DFT results

r2SCAN on HSE06 geometries gives aluminum-site rhenium in AlN (charge +3, spin 1/2, about Cs symmetry, nucleus: N with 1 Re at 1.89 Å and 3 Al at 2.01 to 2.02 Å, 1.89 Å from the atom with the most spin) (remark: in a test radical the isotropic part was over 25% off the all-electron value) an isotropic hyperfine parameter A_iso of ¹⁴N of 2.15 MHz and a ¹⁴N dipolar HFCC A_dip (A∥ = A_iso + 2A_dip) of 4.63 MHz.
DD-PBE0 on HSE06 geometries gives a sulfur–vacancy defect pair (S_{N}–Vac_{N}) in GaN (charge +1, spin 1/2, about C1 symmetry, nucleus: N with 4 Ga at 1.93 to 1.95 Å, 1.93 Å from the atom with the most spin) an isotropic hyperfine parameter A_iso of ¹⁴N of 24.2 MHz, a ¹⁴N dipolar HFCC A_dip (A∥ = A_iso + 2A_dip) of 2.90 MHz, a CQ(¹⁴N) of 0.27 MHz and a Voronoi spin population of the atom of 0.064 electrons.
r2SCAN on HSE06 geometries predicts that N on Ge's site next to a vacancy of Ge in diamond-cubic Ge [Fd-3m] (at the measured lattice, charge 0, spin 1/2, about Cs symmetry, nucleus: N with 3 Ge at 1.94 to 1.95 Å, part of the defect, 4.35 Å from the atom with the most spin) (remark: probably depends on the cell's size; sensitive to the k-mesh; in a test radical the isotropic part was over 25% off the all-electron value) has an isotropic hyperfine parameter A_iso of ¹⁴N of 0.17 MHz and a ¹⁴N dipolar HFCC A_dip (A∥ = A_iso + 2A_dip) of 0.13 MHz.
r2SCAN on HSE06 geometries predicts that an oxygen–vacancy defect pair (O_{N}–Vac_{B}) in BN [F4̄3m, No. 216] (charge +1, spin 3/2, about C3v symmetry, nucleus: N with 4 B at 1.57 Å, 2.41 Å from the atom with the most spin, mean of 3 alike) (remark: a state with opposed spins is lower; not HSE06's ground state; in a test radical the isotropic part was over 25% off the all-electron value) has an isotropic hyperfine parameter A_iso of ¹⁴N of 3.21 MHz and a ¹⁴N dipolar HFCC A_dip (A∥ = A_iso + 2A_dip) of 1.32 MHz.
DD-PBE0 on HSE06 geometries gives Al on Si's site next to O on N's site in Si2N2O [Cmc21] (charge +1, spin 1/2, about C1 symmetry, nucleus: N with 2 Si at 1.76 to 1.78 Å and 1 Al at 1.90 Å, with the most spin) an isotropic hyperfine parameter A_iso of ¹⁴N of 26.8 MHz, a ¹⁴N dipolar HFCC A_dip (A∥ = A_iso + 2A_dip) of 38.0 MHz, a CQ(¹⁴N) of 4.74 MHz and a Voronoi spin population of the atom of 0.807 electrons.
DD-PBE0 on HSE06 geometries gives a nitrogen–strontium defect pair (N_{O}–Sr_{La}) in A-type La₂O₃ (charge +3, spin 1/2, on the O site with 4 La at a mean 2.39 Å, about C1 symmetry, nucleus: N with 2 O at 1.35 Å, 1 Sr at 2.66 Å and 3 La at 2.68 to 3.29 Å, part of the defect and with the most spin) an isotropic hyperfine parameter A_iso of ¹⁴N of 34.4 MHz, a ¹⁴N dipolar HFCC A_dip (A∥ = A_iso + 2A_dip) of 35.1 MHz, a CQ(¹⁴N) of 4.80 MHz and a Voronoi spin population of the atom of 0.579 electrons.
DD-PBE0 on HSE06 geometries predicts that silicon-site technetium in β-Si₃N₄ (charge -2, spin 1/2, about C1 symmetry, nucleus: N with 2 Si at 1.64 to 1.65 Å and 1 Tc at 1.96 Å, 1.96 Å from the atom with the most spin) has an isotropic hyperfine parameter A_iso of ¹⁴N of 4.71 MHz, a ¹⁴N dipolar HFCC A_dip (A∥ = A_iso + 2A_dip) of 2.63 MHz, a CQ(¹⁴N) of 0.90 MHz and a Voronoi spin population of the atom of 0.051 electrons.
r2SCAN on HSE06 geometries gives a nitrogen–nitrogen defect pair (N_{O}–N_{O}) in ordered Hf₀.₅Zr₀.₅O₂ [Pc, No. 7] (polar orthorhombic phase, Hf and Zr in alternate (001) planes, charge -1, spin 1/2, on the O site with 2 Hf and 1 Zr at a mean 2.11 Å and the O site with 2 Hf and 2 Zr at a mean 2.19 Å, about C1 symmetry, nucleus: N with 2 Hf at 2.10 to 2.17 Å and 1 Zr at 2.21 Å, part of the defect and with the most spin) (remark: this charge is never the stable one; in a test radical the isotropic part was over 25% off the all-electron value) an isotropic hyperfine parameter A_iso of ¹⁴N of 42.3 MHz and a ¹⁴N dipolar HFCC A_dip (A∥ = A_iso + 2A_dip) of 35.9 MHz.
DD-PBE0 on HSE06 geometries gives a nitrogen–nitrogen defect pair (N_{O}–N_{O}) in cassiterite (SnO₂) (charge -1, spin 1/2, about Cs symmetry, nucleus: N with 3 Sn at 2.01 to 2.02 Å, part of the defect, 3.32 Å from the atom with the most spin) an isotropic hyperfine parameter A_iso of ¹⁴N of 3.19 MHz, a ¹⁴N dipolar HFCC A_dip (A∥ = A_iso + 2A_dip) of 2.59 MHz, a CQ(¹⁴N) of -3.37 MHz and a Voronoi spin population of the atom of 0.047 electrons.